Computed values

| compound | system | method | remark | core-level C 1s binding-energy shift (relative to C bonded to 2 H and 2 C in gaseous Si(nPr)Cl3) [eV] | initial-state part of the C 1s shift (relative to C bonded to 2 H and 2 C in gaseous Si(nPr)Cl3) [eV] | final-state (screening) part of the C 1s shift (relative to C bonded to 2 H and 2 C in gaseous Si(nPr)Cl3) [eV] |
|---|---|---|---|---|---|---|
| amorphous SiO2 surface at a coverage of 4.1 OH per nm² | C atom (in a molecule with no bond to the surface; bonded to 2 H and 2 C) of intact adsorbed Si(nPr)Cl3, coverage = 0.69/nm2 | r²SCAN ΔSCF on r²SCAN+rVV10 geometries | not checked against measurements; one small patch, and a learned potential made the glass; the surface is metastable, as it has a lower form | -0.83 | -0.04 | -0.79 |